Simulation summary

Formula	Case	Method	Au–O nearest-neighbour bond length for charge +1 [Å]	Au displacement from the ideal lattice site, charge state +1 [Å]	Au–O nearest-neighbour bond length for charge -1 [Å]	Au displacement from the ideal lattice site, charge state -1 [Å]	Au–O nearest-neighbour bond length for charge -2 [Å]	Au displacement from the ideal lattice site, charge state -2 [Å]
rhombohedral barium titanate	substitutional Au impurity at the Ti site (AuTi)	DFT-HSE06	1.99	0.20	2.00	0.17	2.14	0.12